DFT results

With PBEsol on HSE06 geometries, we obtain for B on Si's site next to Mg on Si's site in 4H-SiC (space group P63mc) (4H polytype, charge 0, spin 3/2, on the quasi-cubic site of Si and the quasi-cubic site of Si, about C1 symmetry, nucleus: Si with 4 C at 1.85 to 1.88 Å, 5.08 Å from the atom with the most spin) (remark: the ground state is unsure) a spin density integrated over the atom's Voronoi cell of 0.009 electrons.

With HSE06, we obtain for Ca at the Hf position complexed with W at the Hf position (Ca_Hf–W_Hf) in monoclinic HfO2 (space group P2_1/c) (charge +1, spin 1/2, about C1 symmetry, nucleus: Hf with 7 O at 2.04 to 2.20 Å, 2.09 Å from the atom with the most spin) (remark: this charge is never the stable one) a spin density integrated over the atom's Voronoi cell of -0.017 electrons, a spin-up minus spin-down s occupation in the atom's PAW sphere of -0.001 electrons, a p-orbital spin population in the atom's PAW sphere of -0.001 electrons and a d-orbital spin population in the atom's PAW sphere of -0.018 electrons.